DFT results

gas-phase reaction SnH3Et → SnH3 + Et by a collision-limit estimate on r2SCAN-D4//PBE0-D3(BJ) (remark: not checked against measurements) => upper-bound log10 k(p→∞) at 200 °C, with k in s⁻¹ -7.7, upper-bound log10 k(p→∞) at 300 °C, with k in s⁻¹ -3.1, upper-bound log10 k(p→∞) at 400 °C, with k in s⁻¹ 0.1
the gas-phase reaction Ti(NCO)4 → Ti(NCO)3 + NCO by a collision-limit estimate on PBE0-D3(BJ) (remark: not checked against measurements) => upper-bound log10 k(p→∞) at 200 °C, with k in s⁻¹ -24.5, upper-bound log10 k(p→∞) at 300 °C, with k in s⁻¹ -16.8, upper-bound log10 k(p→∞) at 400 °C, with k in s⁻¹ -11.4
the gas-phase reaction GeCpMe3 → GeMe3 + Cp by a collision-limit estimate on CCSD(T)//PBE0-D3(BJ) (remark: not checked against measurements) => upper-bound log10 k(p→∞) at 200 °C, with k in s⁻¹ -11.4, upper-bound log10 k(p→∞) at 300 °C, with k in s⁻¹ -6.0, upper-bound log10 k(p→∞) at 400 °C, with k in s⁻¹ -2.2
gas-phase reaction SiHMe(OEt)2 → SiH(OEt)2 + Me by a collision-limit estimate on CCSD(T)//PBE0-D3(BJ) (remark: not checked against measurements) => upper-bound log10 k(p→∞) at 200 °C, with k in s⁻¹ -24.9, upper-bound log10 k(p→∞) at 300 °C, with k in s⁻¹ -17.3, upper-bound log10 k(p→∞) at 400 °C, with k in s⁻¹ -11.9
gas-phase reaction TeMe(OH) → TeMe + OH by a collision-limit estimate on ωB97M(2)//PBE0-D3(BJ) (remark: not checked against measurements; spin-orbit coupling is treated only roughly) => upper-bound log10 k(p→∞) at 200 °C, with k in s⁻¹ -12.3, upper-bound log10 k(p→∞) at 300 °C, with k in s⁻¹ -7.2, upper-bound log10 k(p→∞) at 400 °C, with k in s⁻¹ -3.7
gas-phase reaction [InH2(vinyl)]2 → 2 InH2(vinyl) by a collision-limit estimate on ωB97M(2)//PBE0-D3(BJ) (remark: not checked against measurements) => upper-bound log10 k(p→∞) at 200 °C, with k in s⁻¹ 9.4, upper-bound log10 k(p→∞) at 300 °C, with k in s⁻¹ 11.1, upper-bound log10 k(p→∞) at 400 °C, with k in s⁻¹ 12.4
gas-phase reaction ZrCl3(dmp) → ZrCl3 + dmp, dmp: 3-dimethylaminopropyl by a collision-limit estimate on PBE0-D3(BJ) (remark: not checked against measurements) => upper-bound log10 k(p→∞) at 200 °C, with k in s⁻¹ -18.1, upper-bound log10 k(p→∞) at 300 °C, with k in s⁻¹ -11.4, upper-bound log10 k(p→∞) at 400 °C, with k in s⁻¹ -6.6
the gas-phase reaction MoF5(NMe2) → MoF5 + NMe2 by a collision-limit estimate on ωB97M-V//PBE0-D3(BJ) (remark: not checked against measurements; unsure, as CCSD(T) disagrees) => upper-bound log10 k(p→∞) at 200 °C, with k in s⁻¹ 0.2, upper-bound log10 k(p→∞) at 300 °C, with k in s⁻¹ 3.7, upper-bound log10 k(p→∞) at 400 °C, with k in s⁻¹ 6.1